Calculated properties

With r2SCANh, we obtain for the copper zinc gallium sulfide CuZn10GaS12 [P31m, #157] a calculated band gap of 1.64 eV.
Calculations on the barium phosphide Ba2P [R-3m, #166] with r2SCAN+rVV10 yield a calculated band gap of 0.00 eV.
With r2SCAN+rVV10, we obtain for Cs2AuTl2In3Ga [Imm2, #44] a calculated band gap of 0.00 eV.
Calculations on the cesium calcium chloride Cs3Ca2Cl7 [I4/mmm, #139] with HSE06 yield a calculated band gap of 6.62 eV.
Calculations on the cesium thorium antimonide CsTh2Sb3 [P-3m1, #164] with HSE06 yield a calculated band gap of 0.60 eV.
With HSE06, we obtain for Mn2Cr(BO3)3 [C2/c, #15] a calculated band gap of 2.91 eV.
With G0W0 with spin-orbit coupling, we obtain for aluminium arsenate [P2/c, #13] a calculated band gap of 5.78 eV.
With HSE06, we obtain for magnesite (MgCO3) [R-3c] a calculated band gap of 7.19 eV.
Calculations on the copper niobium molybdenum selenide Cu4Nb4Mo3Se14 [R-3, #148] with HSE06 yield a calculated band gap of 0.72 eV.
With HSE06, we obtain for ordered CuIn0.5Al0.5O2 [P2/c, #13] a calculated band gap of 2.36 eV.
Calculations on VB2O4 [C2/c] with HSE06 yield a calculated band gap of 4.87 eV.
With HSE06, we obtain for Zn4Be6Ge3Si7N20 [P21] a calculated band gap of 5.21 eV.
Calculations on GeSeS [P2_1/c, #14] with DD-r2SCANH with spin-orbit coupling yield a calculated band gap of 3.33 eV.
With HSE06, we obtain for NaSbO2(OH)2 [C2/c, #15] a calculated band gap of 4.92 eV.
Calculations on ordered Na0.5Li0.5F [Pnma, #62] with HSE06 yield a calculated band gap of 8.90 eV.
Calculations on Mg2Al2O5 [Pmma] with HSE06 yield a calculated band gap of 5.96 eV.
Calculations on the beryllium thorium nitride Be4ThN4 [I4_1/amd, #141] with HSE06 yield a calculated band gap of 2.63 eV.
With r2SCAN+rVV10, we obtain for the strontium calcium zinc selenide SrCaZn3Se5 [P2_13, #198] a calculated band gap of 2.18 eV.
Calculations on ordered W0.5Mo0.5B [I4_1md, #109] with r²SCAN yield a calculated band gap of 0.00 eV.
With HSE06, we obtain for Rb6SbTe5O11F7 [P-1, #2] a calculated band gap of 4.78 eV.
With r2SCAN+rVV10, we obtain for K5Th4Ir12Si12 [Cmmm] a calculated band gap of 0.00 eV.
With r²SCAN, we obtain for K3NbO3(O2) [Pnma, #62] a calculated band gap of 4.39 eV.
With HSE06, we obtain for the lead chromium oxide Pb2CrO4 [P4_2/mbc, #135] a calculated band gap of 0.77 eV.
With r²SCAN, we obtain for Ni2ZnGa [P21] a calculated band gap of 0.00 eV.